Simulation summary

| formula | case | functional | remark | result |
|---|---|---|---|---|
| the reaction HCOOH* → HCO* + OH* on Mo(110) precovered with 10.7 O per nm² | 1.12 nm² cell | harmonic transition-state theory on r2SCAN+rVV10//rev-vdW-DF2 | the same calculation in rev-vdW-DF2 missed its lab check on clean surfaces' barriers; the layer has a lower arrangement that the search missed; the barrier may be far too high, as the path may not begin at the reactant's lowest pose; counts from the reactant's rearranged layer; the top may be too high, as its layer is in a higher form than the reactant's | log10 of the reverse reaction rate per site in s⁻¹ at unit coverages and 300 °C -9.7 |
| reaction CoCp(CO)2* → Co(cyclo[CCHCHCHCH])(CO)2* + H* on Al/Co-terminated CoAl(110) | - | harmonic transition-state theory on r2SCAN+rVV10//rev-vdW-DF2 | the same calculation in rev-vdW-DF2 missed its lab check on barriers; it probably has a faster way to split; the slab's lower magnetic state isn't used | log10 of the reverse reaction rate per site in s⁻¹ at unit coverages and 300 °C 6.2; log10 of the reactive sticking coefficient at 300 °C 0.0 |
| reaction hfac* + HI* → Hhfac* + I* on Ru(0001) | Hhfac: hexafluoroacetylacetone (enol), hfac: hexafluoroacetylacetonate | harmonic transition-state theory on rev-vdW-DF2 | this method missed its lab check on barriers | log10 of the reverse reaction rate per site in s⁻¹ at unit coverages and 300 °C -1.6 |
| the reaction W(CH3C(CH2)(CH3)N)((CH3)3CN)* → W((CH3)3CN)* + CH3C(CH2)(CH3)N* on W(110) | - | harmonic transition-state theory on optB88-vdW//rev-vdW-DF2 | the same calculation in rev-vdW-DF2 missed its lab check on barriers; a bond is so stretched that an adsorbate may be little more than its pieces; a ligand is bound by another atom than usual | log10 of the reverse reaction rate per site in s⁻¹ at unit coverages and 300 °C 6.0 |
| the reaction SiCl2I* → SiClI* + Cl* on Ni-terminated δ-Ni2Si(100) (axes b < a < c) | - | harmonic transition-state theory on RPBE//rev-vdW-DF2 | an adsorbate has partly split | log10 of the reverse reaction rate per site in s⁻¹ at unit coverages and 300 °C 7.9 |
| reaction Al(CH3)* + H* → Al* + CH4* on Al-terminated θ-CuAl2(001) | - | harmonic transition-state theory on r2SCAN+rVV10//rev-vdW-DF2 | the same calculation in rev-vdW-DF2 missed its lab check on barriers | log10 of the reverse reaction rate per site in s⁻¹ at unit coverages and 300 °C -5.0 |
| the reaction CH2OH* → HCHO* + H* on Si-terminated NbSi2(10-12) | - | harmonic transition-state theory on r2SCAN+rVV10//rev-vdW-DF2 | the same calculation in rev-vdW-DF2 missed its lab check on barriers; the surface itself rearranges | log10 of the reverse reaction rate per site in s⁻¹ at unit coverages and 300 °C -0.3 |
| elementary step COH* → OH* + C* on the Ru/Si-terminated (110) surface of RuSi in the CsCl structure | - | harmonic transition-state theory on r2SCAN+rVV10//rev-vdW-DF2 | the same calculation in rev-vdW-DF2 missed its lab check on barriers; the surface itself rearranges; a lower minimum than the products' lies just after the saddle | log10 of the reverse reaction rate per site in s⁻¹ at unit coverages and 300 °C -0.6 |
| the reaction SiCl3N(C(CH3)(NCH3))(CH3)* → SiCl2N(C(CH3)(NCH3))(CH3)* + Cl* on Si-terminated IrSi(011) (axes b < a < c) | - | harmonic transition-state theory on optB88-vdW//rev-vdW-DF2 | the same calculation in rev-vdW-DF2 missed its lab check on barriers; DFT didn't follow the whole path | log10 of the reverse reaction rate per site in s⁻¹ at unit coverages and 300 °C -8.3; log10 of the reactive sticking coefficient at 300 °C 0.0 |
| the reaction AlHCl2* → AlCl2* + H* on Ir(111) | - | harmonic transition-state theory on rev-vdW-DF2 | this method missed its lab check on barriers | log10 of the reverse reaction rate per site in s⁻¹ at unit coverages and 300 °C 12.6; log10 of the reactive sticking coefficient at 300 °C 0.0 |
| dissociation of adsorbed cyclo[C(CHCH3)CHCHCHCH] into cyclo[C(CCH3)CHCHCHCH]* and H* on Al/Ni-terminated NiAl(110) | - | harmonic transition-state theory on RPBE//rev-vdW-DF2 | - | log10 of the reverse reaction rate per site in s⁻¹ at unit coverages and 300 °C 7.7; log10 of the reactive sticking coefficient at 300 °C -17.1 |
| process Al(acac)I_ad → AlI_ad + acac_ad on RhAl(110) (mixed Al/Rh termination) | acac: acetylacetonate | harmonic transition-state theory on RPBE//rev-vdW-DF2 | - | log10 of the reverse reaction rate per site in s⁻¹ at unit coverages and 300 °C 12.4 |